Simulation summary

Crystal	Space group	System	Functional	Remark	Surface energy [J m⁻²]
Cs5AuAs2	R-3m, #166	(11-20) face, 6.1 Å thick film	PBEsol	-	0.17
SrRu2Ge2	I4/mmm, #139	(100) face, 6.4 Å thick film	r2SCAN	-	1.72
La8Al2Ge	C2/m	(001) surface, 20.1 Å film	r2SCAN+SOC	doubtful: it includes the strain energy of another functional's geometry	0.86
NaAcPo2	R-3m, #166	(11-20) face, 4.8 Å thick film	PBEsol	-	0.45
CsVO3 (cesium vanadium trioxide)	Pbcm, #57	(010) face, 6.1 Å thick film	PBEsol	-	0.16
MgAu7Al2	I4/mmm, #139	(110) face, 6.4 Å thick film	PET-MAD-S 1.6 (machine-learned potential)	-	1.01
SrMn2F6	C2/m, #12	(010) face, 8.1 Å thick film	PBEsol	not the ground state	0.38
ZnReF6	R-3, #148	(11-20) face, 12.9 Å thick film	GAM	doubtful: it includes the strain energy of another functional's geometry	0.71
Cs5HF4	I4/m, #87	(110) face, 13.4 Å thick film	PBEsol	-	0.19
Zr4AsN2S	P-6m2, #187	(11-20) face, 5.1 Å thick film	r2SCAN+D3(BJ)	-	1.97
FrYO2	P6_3/mmc, #194	(11-20) face, 3.5 Å thick film	r2SCAN+D3(BJ)	-	0.59
TaCoCuAl	F-43m, #216	(110) face, 8.4 Å thick film	MACE-MPA-0 (machine-learned potential)	-	1.88